(3 3 -1)-oriented MgZn2Te3 surface (space group Cc), MgZn2Te3 termination above MgZn2Te3, from the bulk band edges | r2SCAN+rVV10 | ionization potential 5.63 eV